Simulation summary

Task: estimate the RPBE on r2SCAN geometries result for dissolved Hf in NiSi [Pnma] (rich limits set by the pure elements or spontaneous vacancies, ignoring other compounds) (remark: the same calculation in r2SCAN missed its lab check; this route is in doubt).
Answer: activation energy for Ni-vacancy-mediated diffusion at equilibrium under Ni-rich conditions, referenced to the most stable site 5.44 eV and Q (V_Ni mechanism, equilibrium, Si-rich, from the most stable site) 2.67 eV

Q: What does r2SCAN meta-GGA give for solute Co atoms in NiSi2 [Fm-3m] (chemical-potential range limited by precipitation of the pure elements or by vacancies forming spontaneously, without other compounds as competing phases) (remark: this method missed its lab check; this route is in doubt)?
A: The activation energy for Ni-vacancy-mediated diffusion at equilibrium under Ni-rich conditions, referenced to the most stable site is 5.84 eV, the Q (V_Si mechanism, equilibrium, Ni-rich, from the most stable site) is 2.34 eV, the Q (V_Ni mechanism, equilibrium, Si-rich, from the most stable site) is 5.50 eV and the activation energy for Si-vacancy-mediated diffusion at equilibrium under Si-rich conditions, referenced to the most stable site is 3.02 eV.

Task: estimate the RPBE on r2SCAN geometries result for dissolved W in Ni3Si [Pm-3m] (rich limits set by the pure elements or spontaneous vacancies, ignoring other compounds) (remark: the same calculation in r2SCAN missed its lab check; this route is in doubt).
Answer: activation energy for Ni-vacancy-mediated diffusion at equilibrium under Ni-rich conditions, referenced to the most stable site 3.87 eV and Q (V_Ni mechanism, equilibrium, Si-rich, from the most stable site) 1.50 eV

Q: What does optB86b-vdW on r2SCAN geometries give for solute Mo atoms in Ni2Al3 [P-3m1] (chemical-potential range limited by precipitation of the pure elements or by vacancies forming spontaneously, without other compounds as competing phases) (remark: the same calculation in r2SCAN missed its lab check; this route is in doubt)?
A: The activation energy for Ni-vacancy-mediated diffusion at equilibrium under Ni-rich conditions, referenced to the most stable site is 5.25 eV, the Q (V_Al mechanism, equilibrium, Ni-rich, from the most stable site) is 2.69 eV, the Q (V_Ni mechanism, equilibrium, Al-rich, from the most stable site) is 1.93 eV and the activation energy for Al-vacancy-mediated diffusion at equilibrium under Al-rich conditions, referenced to the most stable site is 4.52 eV.